compound; case; method; remark; result
H_i in amorphous InGaZnO4 with a low mass density of 4.75 g/cm³; sample mean, E_F at the conduction-band edge, referenced to ½H2; HISS; "a learned potential made the glass; not checked against measurements"; "min. E_f over sites (charge state +1) -0.74 eV; formation energy at the most stable site in charge state -1 (hydride only at charge -1) -0.18 eV"
H at an interstitial site in amorphous In-Ga-Zn oxide (In:Ga:Zn = 2:2:1 at. ratio); 168-atom model no. 6, E_F = E_CBM, chemical potential from ½H2; HISS; "a learned potential made the glass; not checked against measurements"; "min. E_f over sites (charge state +1) -0.82 eV; formation energy at the most stable site in charge state -1 (hydride only at charge -1) 0.13 eV"
O-vacancy defect in an a-Ga-Zn-O film composition of Ga:Zn = 1:5 (atomic); 150-atom model no. 6, E_F = E_CBM, chemical potential from ½O2; DD-PBE0; "a learned potential made the glass; not checked against measurements; corrected for the glass's own relaxation"; min. E_f over sites (charge state +2) 3.53 eV
H at an interstitial site in amorphous In-Ga-Zn oxide (In:Ga:Zn = 3:1:1 at. ratio); 168-atom model no. 8, E_F = E_CBM, chemical potential from ½H2; HISS; "a learned potential made the glass; not checked against measurements"; "min. E_f over sites (charge state +1) -1.24 eV; formation energy at the most stable site in charge state -1 (hydride only at charge -1) 0.76 eV"